DFT results

At the r2SCAN meta-GGA level, the Si_Cu–S_Cu defect pair in Cu (Fm3̄m) (108-site cell, d_pair = 3.79 Å, site-to-site distance 3.57 Å, 4 host neighbors in common) shows a nearest S–Cu separation of 2.45 Å and an off-center displacement of S of 0.20 Å.